Simulation summary

* Al₂AuMn (space group P4/mmm): r²SCAN mean atoms-in-molecules (AIM) charge on Mn 0.14 e, mean atoms-in-molecules (AIM) charge on Au -2.47 e, mean atoms-in-molecules (AIM) charge on Al 1.17 e